Simulation summary

Calculations on GeO$_2$ (germanium dioxide) (P6$_4$22) with AM05 yield an effective mass of electrons of 0.39 m_0.
Calculations on Hf2 O6 Ti1 (I4/mmm) (at 16 GPa) with DFT (PBEsol) yield an atomic volume of 10 Å³ per atom.
With r2SCAN meta-GGA, we obtain for A15 Nb3Al (Pm-3n) (-0.5% biaxial strain in the (110) plane) (remark: doubtful) a strain energy of -1.822 meV atom⁻¹.
Calculations on PdP2 (C2/c) with DFT (PBEsol) yield an atomic volume of 16 Å³ per atom.